When Pt$_{3}$Ag on Rh/Ir(111) at 150 °C and +2% strain is calculated with RPBE energies in a Boltzmann average over cells with 0 to 3 CO, the fractional surface coverage (θ) of CO is 0.25 ML.

We ran RPBE energies in a Boltzmann average over cells with 0 to 3 CO on Pd3Pt/Rh(111) at −1.7% strain, 50 °C and found that its fractional surface coverage (θ) of CO is 0.25 ML.

When the −1% strained Pd$_{3}$Au/Pd(111) surface at 50 °C is calculated with RPBE energies in a Boltzmann average over cells with 0 to 3 CO, the fractional surface coverage (θ) of CO is 0.50 ML.

When the −0.3% strained Rh$_{3}$Cu/Ir(111) surface at 180 °C is calculated with RPBE energies in a Boltzmann average over cells with 0 to 3 CO, the fractional surface coverage (θ) of CO is 0.50 ML.

When Pt3Sn/Ru(0001), 150 °C is calculated with RPBE energies in a Boltzmann average over cells with 0 to 3 CO, the fractional surface coverage (θ) of CO is 0.00 ML.

We ran RPBE energies in a Boltzmann average over cells with 0 to 3 CO on Rh(111), 285 °C and found that its fractional surface coverage (θ) of CO is 0.27 ML.

We ran RPBE energies in a Boltzmann average over cells with 0 to 3 CO on the Rh$_{3}$Cu layer on the (111) face of rhodium held at 170 °C and found that its fractional surface coverage (θ) of CO is 0.50 ML.

When the +1.5% strained Pt$_{3}$Au/Ir(111) surface at 120 °C is calculated with RPBE energies in a Boltzmann average over cells with 0 to 3 CO, the fractional surface coverage (θ) of CO is 0.25 ML.

We ran RPBE energies in a Boltzmann average over cells with 0 to 3 CO on the Pt/Rh(111) overlayer system at 100 °C with +2% applied strain and found that its fractional surface coverage (θ) of CO is 0.24 ML.